HSE06 predicts that hexagonal Mg3Ru2PtSn3 [#189] has a theoretical band gap of 0.00 eV.
r2SCAN gives TaFeNiAl [F-43m] a theoretical band gap of 0.00 eV.